First-principles data

Within r²SCAN, a pair made of a substitutional Li impurity at the Ga site and an interstitial H atom (Li_{Ga}–H_{i}) in wurtzite GaN (space group P6_3mc, #186) (total magnetic moment 1 μB for q = 0 and 0 μB for q = -1) (remark: from an extrapolated curve; such values missed their lab check) is found to have a relaxation energy (charge 0, from the geometry of charge -1) of 0.19 eV and a Huang Rhys factor (charge 0, from the geometry of charge -1) of 3.2.
a (110) superlattice of perovskite SrTiO3 and BaZrO3 (1 and 1 cation planes in turn, stress-free, space group Fmm2, pseudocubic axes a ≤ b, single domain at 0 K and fixed strain) was studied in r²SCAN+rVV10 with PBEsol's Born charges and ε∞ (remark: this method missed its lab check; the cell is polar, so this may be a frozen ferroelectric's response; omits the quantum motion that keeps real SrTiO3 non-polar), where its permittivity between fields of ±1 MV/cm (normal to the layers) equals 59.1, its polarization induced by 1 MV/cm (normal to the layers) equals 5.15 μC/cm² and its energy density stored at 1 MV/cm (normal to the layers) equals 2.55 J/cm³.
the reaction SiH3N(C(CH3)(NCH3))(CH3)* → Me-amd* + SiH3* on Ir(111) (Me-amd: N,N'-dimethylacetamidinate) was studied in harmonic transition-state theory on r²SCAN+rVV10//rev-vdW-DF2 (remark: the same calculation in rev-vdW-DF2 missed its lab check on barriers; it probably has a faster way to split; only an estimate, as no saddle converged; a reactant or product has no intact minimum), where its log10 of the backward rate constant in s⁻¹ (300 °C, per site at unit coverages) equals -9.4.
o-Hf0.5Zr0.5O2 (Pca2₁, polar) ((111) layer strained biaxially by +3%, random alloy modelled by a single Hf16Zr16O64 SQS, no domain walls, long axis as 1 and polarization direction as 3, fluorite taken as the nonpolar reference) was studied in LDA (remark: not checked against measurements), where its piezoelectric constant e33 equals -1.65 C/m², its piezoelectric constant e31 equals -2.44 C/m², its piezoelectric constant e32 equals -1.93 C/m², its piezoelectric constant e15 equals -0.38 C/m² and its piezoelectric constant e24 equals 0.84 C/m².
Within r²SCAN, a regular Si-O bond near the interface of SiO2 on the polar faces of 4H-SiC (0.1 Å into the amorphous SiO2 from interface 1, the Si face, (0001), of 4H-SiC against SiO2, total charge 0, reaction: Si-O + H2O → Si-OH + H-O) (remark: one path at one site in one model; the bonds that change differ from those named; more than one step, with one saddle converged; not checked against measurements) is found to have a forward barrier of 5.22 eV and a reverse barrier of 0.18 eV.
Within HSE, HfBe2 (space group P6/mmm, #191) (r2SCAN-relaxed structure) (remark: the lattice has imaginary phonons at 295 K in one or more functionals) is found to have a mean Fermi velocity of 6.71 ×10⁵ m/s.
The removal of one surface atom as AlO(g) on O-covered Al(100) at a coverage of 0.8 O atoms/nm², starting from the clean surface (cell area 1.27 nm²) was studied in rev-vdW-DF2//r²SCAN+rVV10 (remark: not checked against measurements; a rebuilt layer, which a real surface needn't reach; an upper bound), where its removal energy (at the easiest site found, with any ligands taken from the surface) equals 5.41 eV.
Within GGA-PBEsol, a pair made of a substitutional Ru impurity at the Co site and a Co monovacancy (Ru_{Co}–V_{Co}) in CaF2-type CoSi2 (in the most stable geometry along its diffusion pathway) (remark: a rival form or path lies close; not checked against measurements) is found to have a lowest principal value of the elastic dipole (positive if it expands the crystal) of -2.0 eV, a middle principal value of the elastic dipole (positive if it expands the crystal) of 2.1 eV and a highest principal value of the elastic dipole (positive if it expands the crystal) of 3.6 eV.
monoclinic (P21/c) Hf0.5Zr0.5O2 with Se on 3.12% of the anion sites (0 GPa, Hf16Zr16O62Se2 quasirandom supercell, single configuration) was studied in HSE, where its mean static permittivity (at fixed strain) equals 19.8, its lowest principal static permittivity (at fixed strain) equals 16.4, its middle principal static permittivity (at fixed strain) equals 21.0 and its highest principal static permittivity (at fixed strain) equals 22.1.
The reaction Si-O + H2 → Si-H + H-O of one molecule with one Si-O bond in FSG dielectric (SiOF) with [F] = 7 at.% (Si36F8O68) (one bond chosen as representative, 1.62 Å long, coordination 4 O at the attacked Si and 2 Si at the leaving O, angle at that O 150°) was studied in r²SCAN on r²SCAN+rVV10 geometries (remark: not checked against measurements; the glass is a bond-switching model), where its energy of the molecule beside the bond before it reacts (relative to the free gas and the empty glass) equals -0.05 eV.
partially F-substituted Si(100)-(2×1):H (one H per dimer atom, 0.8 H nm⁻² exchanged for F) (cell area 1.18 nm²) was studied in r²SCAN+rVV10, where its number of broken back bonds in the cell equals 0.0.
GaCl3 precursor or reactant on a fluorinated α-Al2O3(0001) surface with 15.3 bridging fluorine atoms per nm² (adsorbed as the whole molecule, 0.73 per square nanometre) was studied in r²SCAN+rVV10, where its net Bader charge on the adsorbate equals 0.03 e and its vacuum level shift on adsorption equals 0.11 eV.